Calculated properties

| compound | space group | case | method | result |
|---|---|---|---|---|
| diamond cubic Si | Fd-3m | - | HSE06, without spin-orbit coupling | calculated band gap in the photodiode 1.14 eV |
| orthorhombic AlLu3O6 | Cmc2_1 | - | r2SCAN+rVV10 | volume 12 Å³ per atom |
| (101) tetragonal CoLa4 surface | I4_1/amd | NM calculation | r2SCAN+rVV10 | surface energy 0.8 J/m² |
| monoclinic BiO2Rb | C2/c | - | r2SCAN+rVV10 | volume 20 Å³ per atom |
| tetragonal Ga2S2Te | I4_1md | - | an optimally tuned hybrid with spin-orbit coupling | calculated band gap 3.5 eV |
| monoclinic BCa2N | P2_1/c | - | HSE06 | calculated band gap 0.0 eV |
| tetragonal Cs2F5V | P4/mmm | - | HSE06 with independent particles, at long wavelengths | long-wave birefringence by independent particles on HSE06's bands 0.021; long-wave refractive index by independent particles on HSE06's bands 1.46 |
| Ti3AlC | Pm-3m | no spin | r2SCAN | volume 14 Å³ per atom |
| C3GeTi4 MAX phase | - | - | r2SCAN | mean ε2 of the transitions between bands from 800 to 2500 nm 27.7; mean absorption of a small sphere in water from 700 to 1350 nm 4.7 μm² per μm³; mean absorption of a small sphere in water from 400 to 700 nm 13.3 μm² per μm³ |
| tetragonal bismuth oxyselenide (Bi2O2Se) | I4/mmm | (101) facet | r2SCAN | surface energy 0.5 J/m² |
| orthorhombic Li2S3Si | Cmc2_1 | - | r2SCAN+rVV10 | lattice thermal conductivity in its best direction at 300 K by the Boltzmann equation in r2SCAN 7.04 W/(m K) |
| cubic AsPdSe | P2_13 | - | r2SCAN | energy of formation -0.4 eV per atom |